Simulation summary

r2SCAN+U gives Li2Mn3O7 (#2) an electron density of states mass of 2.7 m_e, an effective density of conduction states at 300 K of 1.1e+20 per cm³, a distance to the next conduction band of its spin of 0.06 eV, a distance to the conduction bottom of the other spin of 0.45 eV, a hole mass of 11 m_e and a hole density of states mass of 6.2 m_e.
r²SCAN gives TlLuP2S6 (#4) a calculated least direct gap with spin-orbit coupling of 2.65 eV.
r²SCAN gives Pd6Al5 (#71) a permittivity at 633 nm (ε1) of -10 and a permittivity at 633 nm (ε2) of 7.8.
r²SCAN gives Cs2VOF5 (#107) an electron effective mass of 35.00 m_e.
r2SCAN+rVV10 gives TlCu2HgBr6 (#148) a states at Fermi level with spin-orbit coupling of 0.63 per eV per atom.
r2SCAN+U predicts that Sr2La2MgMnO8 (#123) has a mean Bader basin volume (Sr) of 15.4 Å³, a mean Bader basin volume (La) of 18.5 Å³, a mean Bader basin volume (Mg) of 4.0 Å³, a mean Bader basin volume (Mn) of 6.7 Å³ and a mean Bader basin volume (O) of 13.2 Å³.
r2SCAN+U gives CdInPuCl6 (P-31c) a mean Bader basin volume (Cd) of 16.0 Å³, a mean Bader basin volume (In) of 33.1 Å³, a mean Bader basin volume (Pu) of 20.7 Å³ and a mean Bader basin volume (Cl) of 34.7 Å³.
r²SCAN gives Cs2K4Mg2O5 (#12) a quadrupole coupling size (Mg) of 31.7 MHz and a highest NQR line (Mg) of 9.47 MHz.
r²SCAN predicts that Nb2Mn3Ru (#12) has a states at the Fermi level of 1.04 per eV per atom.
r2SCAN+rVV10 gives SbS2 (#12) a mean Bader basin volume (Sb) of 22.2 Å³ and a mean Bader basin volume (S) of 24.8 Å³.
r²SCAN gives Ba8PtGa2 (#12) a formation energy of -0.33 eV/atom.
r²SCAN gives LaYIn (#107) an electrons per atom (filled shells, La 5d) of 2.2, a band centre from the Fermi level (filled shells, La 5d) of -1.25 eV, an electrons per atom (filled shells, La 4f) of 0.1, a band centre from the Fermi level (filled shells, La 4f) of -0.80 eV, an electrons per atom (filled shells, Y 4d) of 1.9 and a band centre from the Fermi level (filled shells, Y 4d) of -1.29 eV.